DFT results

With DFT-PBEsol, we obtain for Ag4 Hf2 S4 Se1 Te1 (space group Cm, #8) an enthalpy of mixing ΔH_mix from the C2/m end members Ag2HfS2Se and Ag2HfS2Te of 8.562 meV atom⁻¹.
With HISS, we obtain for the (001) surface of CoPS (space group P21/c) (13.3 Å film) an electron affinity χ of 4.6 eV.
With SCAN+rVV10, we obtain for Li substituting for Al in θ-Al2Cu (space group I4/mcm) (3.12% Li) a density of states within about 0.4 eV of the Fermi energy of 0.322 states/eV per atom.
Calculations on a (010) slab of V-Mo-Mn compound V6Mo2Mn (space group C2/m, #12) (thickness t = 8.5 Å) with r2SCAN+rVV10 yield a work function φ of 5.0 eV.
With PBEsol+DMFT, we obtain for a film with its surfaces parallel to the (0001) planes of Rh-In compound Rh2In3 (approx. thickness 11 Å, Al instead of the outermost In) a long-time d-shell moment in the paramagnet (maximum over sites) of 0.042 μ_B, a largest instantaneous d-shell moment m_inst of 1.117 μ_B and a quasiparticle mass enhancement 1/Z of 1.063.
With DFT-HSE06, we obtain for the Co-Ni-Cu compound CoNiCu4 (space group P3m1, #156) a density of states within about 0.2 eV of the Fermi energy of 0.295 states/eV per atom, a spin polarization near EF of -25.90 % and a largest local magnetic moment (spin contribution) of 2.151 μ_B.
With DFT-r2SCAN, we obtain for a Sr-for-Ba substitution (Sr_{Ba}) in barium calcium aluminum phosphide Ba2CaAl2P4 (space group C2/m, #12) (25% Sr doping) a theoretical widest band gap in the vicinity of the Fermi level of 0.733 eV and a theoretical HOMO-LUMO energy gap ΔEHL of 0.733 eV.
With DFT-PBEsol, we obtain for a Se-for-Cl substitution (Se_{Cl}) in rubidium lithium lutetium chloride Rb2LiLuCl6 (space group Fm-3m, #225) (8.33% Se doping) a cell spin magnetic moment of 1 μ_B and a largest local magnetic moment (spin contribution) of 0.552 μ_B.
Calculations on an As-for-Ge substitution (As_{Ge}) (4-fold site) in calcium copper zinc germanide Ca2CuZn4Ge3 (space group C222, #21) (1 in every 9 substituted) with vdW-DF3-opt1 (remark: doubtful: it includes the strain energy of another functional's geometry) yield a substitutional energy of 0.0 eV.
With DFT-PBEsol, we obtain for a (010) slab of Ag-Cu compound AgCu5 (space group Cmmm, #65) (thickness t = 10.9 Å) a work function φ of 4.7 eV.
Calculations on a Nb-for-W substitution (Nb_{W}) in cobalt tungsten silicide Co2WSi3 (space group P-4m2, #115) (1 in every 4 substituted) with DFT-PBEsol yield a substitutional energy of -0.7 eV.
With DFT-HSE06, we obtain for the Co-Au-Cu-Sn compound CoAu3Cu2Sn6 (space group C2/m, #12) a theoretical energy gap of 0.0 eV.